Calculated properties

HSE06 hybrid DFT run on Nb4W [P-1] finished: volume per atom = 17 Å³/atom